MgPtO3 (R3c), Zn substituting for Mg, 1 in 8
functional: DFT-PBEsol
median optical transition energy: 3.543 eV

rhombohedral Ag1 Au1 F6 (R-3)
functional: DFT-r2SCAN
median optical transition energy: 1.016 eV

tetragonal ordered Si0.5Ge0.5O2 (I-4)
functional: DFT-HSE06
median optical transition energy: 14.25 eV
excess enthalpy over a mechanical mixture of I-42d SiO2 and I-42d GeO2: 9.938 meV per atom

InSb2O4Cl (P4/mmm)
functional: HSE12
median optical transition energy: 7.394 eV

Na2Sb2Se3S (Pm)
functional: DFT-r2SCAN
median optical transition energy: 3.545 eV
excess enthalpy over a mechanical mixture of R-3m NaSbSe2 and R-3m NaSbS2: 4.151 meV per atom

monoclinic Ge1 Mg1 O3 Sn1 (Cm)
functional: r2SCANh
median optical transition energy: 6.212 eV

ZnSbI (P21/m)
functional: r2SCAN+D3(BJ)
median optical transition energy: 4.256 eV

β-RuP4 (P-1)
functional: B3LYP
median optical transition energy: 5.536 eV

monoclinic ordered CuGaTe0.5S1.5 (C2)
functional: DFT-r2SCAN
median optical transition energy: 4.862 eV
excess enthalpy over a mechanical mixture of I-42d CuGaTe2 and I-42d CuGaS2: 41.77 meV per atom

β-TeO3
functional: DD-PBE0
median optical transition energy: 10.53 eV

monoclinic Mg2 S1 Se4 Te1 Zn4 (Cm)
functional: PBE0
median optical transition energy: 7.212 eV

monoclinic Be1 Cu2 S4 Sn1 (C2)
functional: DFT-HSE06
median optical transition energy: 6.130 eV

triclinic Cu1 O8 W2 Y1 (P-1)
functional: DFT-HSE06
median optical transition energy: 7.538 eV

rhombohedral ordered Sn1.5Ge0.5O3 (R3)
functional: r2SCAN+rVV10
median optical transition energy: 6.909 eV
excess enthalpy over a mechanical mixture of R-3 Sn2O3 and R-3 Ge2O3: 44.93 meV per atom

trigonal F6 Na2 Ti1 (P-31m)
functional: PBE0
median optical transition energy: 12.30 eV

Zn3TeSe2 (I212121)
functional: HSE12
median optical transition energy: 5.322 eV